Crystal & Space group & Case & Theory & Interatomic separation r(Ti-N) for the 4 N atoms closest to Ti [Å] & Radial force constant k_r between Ti and each of its 4 nearest N neighbours [eV/Å²] \\
\hline
BN (boron nitride) & #216 & titanium-on-boron substitution (Ti_{B}), q = +1 & r2SCAN & 1.81 & 26.7 \\